Calculated properties

Calculations on GeSi2O6 (space group C222) (-1.5% uniaxial strain along [001]) with PBEsol yield an energy relative to the unstrained structure of 0.802 meV atom⁻¹ and a uniaxial normal stress (compression negative) of -1.127 GPa.

Calculations on strontium magnesium osmium oxide (Sr₂MgOsO₆) (space group Fm3̄m, No. 225) (+2.25% shear strain between [110] and [001]) with PBE yield a total magnetic moment per atom of 0.2 μ_B/atom.

With r2SCAN, we obtain for lanthanum scandium aluminum oxide (La₂ScAlO₆) (space group P4/mmm, No. 123) (at 8 GPa) a mean atomic volume of 12 Å³ per atom.

Calculations on thorium hafnium oxide (ThHf₂O₆) (space group P3̄1m, No. 162) with PBEsol yield a bulk modulus K of 173 GPa.